{"compound": "interstitial Cl in non-crystalline Ga-Zn oxide of metal ratio Ga:Zn = 2:1", "system": "avg. over sites", "method": "HSE06", "remark": "a learned potential made the glass; not checked against measurements; a lower hop is often missed; one hop doesn't show how mobile it is", "lowest energy barrier for one Cl jump between sites at charge state -1 [eV]": 1.30}
{"compound": "nucleophilic cleavage by F⁻ of the Si–N bond in the SiF3-N(SiH3)2 cluster model of Si3N4 in aqueous media", "system": "with 4 extra explicit water molecules and 1 M etchant, via an associative route other than the lowest route identified", "method": "ωB97M-V/C-PCM//B3LYP-D4", "remark": "this method missed its lab check; rough, as a constrained structure stands in for a saddle; ωB97M-V's Si-N barriers are far below those from measured etch rates", "activation free energy at 25 °C (largest rise from the reactants or any earlier minimum) [kJ/mol]": 58.6}
{"compound": "a-InGaZnO (In:Ga:Zn = 2:1:2)", "system": "O atom (bonded to 4 In; 3.40 Å from the defect) at an O vacancy holding two H (charge 0; as two H on metals; the missing O was bonded to 1 In, 1 Ga and 1 Zn; nearest metals Ga at 1.7 Å, Zn at 2.1 Å, In at 2.2 Å, Zn at 3.4 Å and Ga at 3.5 Å)", "method": "HSE06 on r²SCAN geometries", "remark": "such values missed their lab check; a learned potential made the glass", "¹⁷O C_Q [MHz]": -2.67}
{"compound": "single Ti-for-Mo substitution in a freestanding 2H-MoS2 monolayer strained in plane to εxx = εyy = −2%", "method": "HSE06", "remark": "such values missed their lab check", "(+1/0) thermodynamic transition level above the valence band edge [eV]": -0.05, "(+1/0) thermodynamic transition level below the conduction band edge [eV]": 2.55, "Fermi-level position of the +1/0 charge-state transition, with the vacuum level as zero [eV]": -6.33, "(0/-1) thermodynamic transition level above the valence band edge [eV]": 0.87, "(0/-1) thermodynamic transition level below the conduction band edge [eV]": 1.63, "Fermi-level position of the 0/-1 charge-state transition, with the vacuum level as zero [eV]": -5.41}
{"compound": "Al diffusion along the Σ13 (510)[001] symmetric tilt grain boundary in fcc Cu", "method": "PBEsol", "remark": "the same calculation in r2SCAN missed its lab check", "activation energy for diffusion along [001] (including any defect formation energy) [eV]": 0.79, "activation energy for diffusion along [1-50] (including any defect formation energy) [eV]": 1.97}
{"compound": "zinc-blende ZnSe", "space_group": "F-43m", "system": "Er atom occupying a Zn lattice site (Er_Zn)", "method": "r²SCAN with HSE06 band edges + a hydrogenic model with r²SCAN's band mass", "remark": "the host's gap may be too narrow; this method missed its lab check; 4f levels left out", "(+1/0) thermodynamic transition level above the valence band edge [eV]": 2.40, "(+1/0) thermodynamic transition level below the conduction band edge [eV]": 0.02}
{"compound": "orthorhombic titanium monosilicide (TiSi)", "space_group": "Pnma", "system": "Ir atom occupying a Ti lattice site (Ir_Ti)", "method": "r2SCAN", "partial charge on iridium from Bader analysis [e]": -1.17, "μ(Ir) [μ_B]": 0, "relaxation volume [Å^3]": -2.5, "shortest iridium-silicon distance [angstrom]": 2.50, "shortest iridium-titanium distance [angstrom]": 3.20}
{"compound": "cubic molybdenum (Mo)", "space_group": "Im-3m", "system": "(100) cleavage through a layer of substitutional Pd on Mo sites, 2.52 Pd atoms/nm² (1 per 4 primitive surface cells), charge-neutral supercell, cleaved between atomic layers 1.58 Å apart", "method": "PBEsol on rescaled r²SCAN geometries", "remark": "the same calculation in r2SCAN missed its lab check; may be of another magnetic state", "change in relaxed ideal work of fracture per Pd atom (energy at the new surface minus that in the bulk, negative if embrittling) [eV]": -2.35, "relative shift of the relaxed separation work from the pure-crystal value [%]": -13.5}
{"compound": "reaction MoH2Cp2(g) + 2 SiH4(g) → MoSi2(s) + CpH(g) + 5/2 C2H2(g) + 9/2 H2(g)", "method": "rev-vdW-DF2", "remark": "this method missed its lab check, putting depositions too far uphill", "ΔE_elec of reaction [eV]": 3.66, "free energy of reaction, ΔGr, at 200 °C and a partial pressure of 1 bar for each gas [eV]": 0.05, "free energy of reaction, ΔGr, at 300 °C and a partial pressure of 1 bar for each gas [eV]": -0.64, "free energy of reaction, ΔGr, at 400 °C and a partial pressure of 1 bar for each gas [eV]": -1.33}
{"compound": "baddeleyite-type hafnium(IV) oxide", "system": "Y–Sn defect pair (Y_Hf–Sn_Hf), charge 0, spin 1/2, about C1 symmetry, nucleus: O with 1 Sn at 2.01 Å, 1 Hf at 2.10 Å, 1 O at 2.23 Å and 1 Y at 2.39 Å, 2.23 Å from the atom with the most spin", "method": "PBEsol on HSE06 geometries", "Fermi contact hyperfine coupling a_iso of ¹⁷O [MHz]": -26.8, "¹⁷O dipolar hyperfine coupling T (A∥ = a_iso + 2T) [MHz]": -50.8, "¹⁷O quadrupole coupling constant [MHz]": 5.83, "integrated spin magnetization in the atom's Voronoi volume [electrons]": 0.329}
{"compound": "BN", "space_group": "F-43m", "system": "Cu atom occupying a B lattice site, total magnetic moment 3 μB for q = +1 and 2 μB for q = 0", "method": "DD-r²SCAN", "remark": "such values missed their lab check", "vertical emission energy for radiative capture of an electron by the defect in charge state +1 [eV]": 5.25, "vertical photoionisation energy for electron release from charge state 0 [eV]": 6.04, "vertical transition energy for radiative hole capture, initial charge state 0 [eV]": 0.64, "E_abs for hole photoemission to the valence band from q = +1 (vertical) [eV]": 1.43}
{"compound": "germanium-I", "system": "Si–vacancy pair (v_Ge–Si_Ge), total magnetic moment 0 μB for q = 0 and 1 μB for q = -1, metastable configuration at q = -1", "method": "DD-r²SCAN", "remark": "the spin is unsure; the pair isn't bound at some charges; depends on the cell's size; the carrier changes its orbital on the way; from an extrapolated curve; such barriers missed their lab check, and real ones can be far lower", "classical barrier to electron trapping by the defect in charge state 0, from configuration-coordinate curves [eV]": 1.71, "Eb,p (classical, CC diagram, q = -1 before capture) [eV]": 0.38}
{"compound": "shorted metal-insulator-metal capacitor with RhAl(110) electrodes and a wurtzite AlN(0001) dielectric", "system": "8 cation planes thick, CsCl-type RhAl strained to fit the film, abrupt single-domain model, polarized from bottom to top, with one N moved from the film's outermost layer into the electrode at the top interface, one per 83 Å², neutral cell, planes counted from the interface that the polarization points away from", "method": "r²SCAN+rVV10", "remark": "not checked against measurements; the electrode is strained by up to 6.4%", "out-of-plane polar displacement of cations relative to anions in cation layer 1 [angstrom]": 0.57, "out-of-plane polar displacement of cations relative to anions in cation layer 2 [angstrom]": 0.58, "out-of-plane polar displacement of cations relative to anions in cation layer 3 [angstrom]": 0.58, "out-of-plane polar displacement of cations relative to anions in cation layer 4 [angstrom]": 0.58, "out-of-plane polar displacement of cations relative to anions in cation layer 5 [angstrom]": 0.58, "out-of-plane polar displacement of cations relative to anions in cation layer 6 [angstrom]": 0.58}
{"compound": "layered hexagonal (held flat) AlN with Ca on 8.33% of the cation sites and Zr on 8.33% of the cation sites", "system": "clamped to the wurtzite phase's (0001) plane at -1% biaxial strain, one quasi-random Al40Ca4Zr4N48 cell", "method": "PBEsol", "remark": "not checked against measurements", "unit-cell edge length a [angstrom]": 3.181, "unit-cell dimension along the c axis [angstrom]": 4.598}
{"compound": "a shorted capacitor of wurtzite ZnO (0001) between Mo-ended MoN(0001) electrodes", "system": "8 cation planes thick, NiAs-type MoN strained to fit the film, single domain, planes counted from the interface that the polarization points away from", "method": "r²SCAN+rVV10", "remark": "not checked against measurements; an interface reacted", "out-of-plane polar displacement of cations relative to anions in cation layer 7 [angstrom]": 0.55, "out-of-plane polar displacement of cations relative to anions in cation layer 8 [angstrom]": 0.54}
{"compound": "Br:CdS in the wurtzite (P6₃mc) structure at [Br] = 2.8×10²⁰ cm⁻³, i.e. 1.39% of the S sites", "system": "non-SOC calculation, ordered array of charge-neutral dopants, undoped r2SCAN+rVV10 cell parameters", "method": "r2SCAN", "remark": "not checked against measurements", "electron Fermi energy (EF − Ec) from the unperturbed host band structure at the same carrier concentration [eV]": 0.679, "N(EF) of the undoped host with rigid bands filled to the same electron concentration [per eV per cm³]": 8.2e+20}
{"compound": "4H-SiC (P63mc) with V on 2.78% of the C sites (1.3×10²¹ cm⁻³)", "system": "periodic array of neutral dopants, site beside 4 Si (hexagonal), at the undoped r2SCAN lattice, site symmetry m, no spin-orbit coupling", "method": "r2SCAN", "remark": "not checked against measurements; another form is close in energy, and other methods may prefer it", "calculated mean energy of the second-lowest minority-spin in-gap impurity band relative to the VBM [eV]": 0.88, "calculated band bottom of the second-lowest minority spin impurity band in the band gap above the valence band maximum [eV]": 0.72, "calculated E_top − E_VBM of the second-lowest minority-spin impurity band in the gap [eV]": 1.12, "filling of the second-lowest spin-minority impurity band within the gap [%]": 100, "share of the second-lowest minority-spin impurity band in the gap residing on V [%]": 46, "weight of the second-lowest minority-spin in-gap impurity band on the atoms neighboring V [%]": 22}
{"compound": "hydroxylated α-quartz SiO2(10-10) with 7.6 vicinal Si–OH per nm²", "system": "band of the antisymmetric C-H stretch of CH3 bonded to Si (6 modes per cell) at the reacting site after the step O-H* + SiMe3(NMe2) → O-SiMe3* + HNMe2, cell area 1.3 nm²", "method": "r²SCAN+rVV10", "remark": "such values missed their lab check in r2SCAN+rVV10; the product may have lower forms", "harmonic frequency ω of the band's lowest-frequency mode [cm^-1]": 3092, "maximum harmonic wavenumber among the band's modes [cm^-1]": 3128}
{"compound": "Al(C2H5)Cl2* → AlCl2* + C2H5* on Al-terminated Ni2Al3(10-11)", "method": "r²SCAN+rVV10//rev-vdW-DF2", "remark": "this method puts whole depositions too far uphill", "ΔEr (each adsorbed species calculated separately) [eV]": 0.32}
{"compound": "ZrSiO4", "space_group": "I41/amd", "system": "Al on Si's site, net spin 1 μB at charge 0 and 0 μB at charge -1", "method": "HISS", "remark": "the same atoms are lower as another defect; this method missed its lab check", "(0/-1) thermodynamic transition level above the valence band edge [eV]": 1.22, "(0/-1) thermodynamic transition level below the conduction band edge [eV]": 6.19}
{"compound": "rhombohedral lanthanum aluminium oxide", "space_group": "R-3c", "system": "Si–Mg defect pair (Si_Al–Mg_Al), global-minimum configuration found for each charge state", "method": "HSE06", "remark": "rough, as the host's stress is far from linear; not checked against measurements", "V_rel (q = +1, EF = VBM) [Å^3]": 3.1, "ΔV_rel (q = +1, EF = EC) [Å^3]": 1.6}
{"compound": "cubic wolfram (W)", "space_group": "Im-3m", "system": "kink in the [1-11]-directed step bounding the (110) terrace, W atom with coordination number 7 (cutoff 3.28 Å) on the unreconstructed (13 11 -4) vicinal surface, kink spacing 9.1 Å, terrace width 9.3 Å", "method": "PBEsol", "outward relaxation perpendicular to the vicinal surface relative to the bulk-terminated position [angstrom]": -0.25, "mean signed deviation of bond lengths from their bulk values [%]": -4.2, "occupied d-band center relative to the Fermi level [eV]": -2.17}
{"compound": "pair of In2S3 monolayers isostructural with α-In2Se3 and stacked as AbBcA (lower, fourfold side down) and BaCcB (upper, fourfold side up)", "system": "-4% equibiaxial strain, bottom-up stacking notation, uppercase anions", "method": "rev-vdW-DF2", "remark": "not checked against measurements; a layer's own planes slip at some shifts, so it may keep its form only by symmetry", "E_VBM − E_vac (top side) [eV]": -5.419, "E_CBM w.r.t. the vacuum above the top surface [eV]": -4.457}
{"compound": "interstitial O near the interface of ZrO2/SiO2 on Si(001)", "system": "0.9 Å into the amorphous SiO2 from interface 1, the upper (001) face of Si against SiO2, bonded to 2 Si at charge +1, bonded to 2 Si at charge -2", "method": "HSE06", "remark": "one site in one model; one charge is only metastable; its rebonding leaves an atom further out short of a bond; the defect moves or rebonds away from this site; not converged with the cell's size; its depth differs with its charge; this method missed its lab check; includes rebonding", "mass-weighted distortion ΔQ (+1/-2) [amu^½ Å]": 23.9}